Calculated properties

Task: estimate the PBEsol ΔSCF on r²SCAN+rVV10 geometries result for a Cl atom (in Cl4H2NSi2; bonded to Si; Cl-Si 2.05 Å) of the adsorbed product of the step O-Si(SiCl3)Cl2* + NH3 → O-Si(SiCl3)Cl(NH2)* + HCl (earlier: Si2Cl6 binds at O-H and loses Cl as HCl; SiCl3 = trichlorosilyl) on α-cristobalite SiO2(101) with 4.9 Q³ silanols/nm² (surface concentration Γ = 0.61 nm⁻²) (remark: its lab check passed, but had no case like this; the product may have lower forms).
Answer: core-level Cl 2p3/2 binding energy (from the vacuum level of the adsorbate-free surface, calibrated to one measured line) 205.67 eV

Q: What does RPBE ΔSCF on r²SCAN+rVV10 geometries give for a Cl atom (bonded to B) of intact adsorbed BCl3 on Ru(0001) slab with an ordered (2×2) overlayer of O adatoms in threefold hcp positions (¼ monolayer) (surface concentration Γ = 0.99 nm⁻²) (remark: its lab check passed, but had no case like this; at best metastable, as a reacted form is lower)?
A: The core-level Cl 2p3/2 binding energy (from the Fermi level, calibrated to one measured line) is 198.76 eV.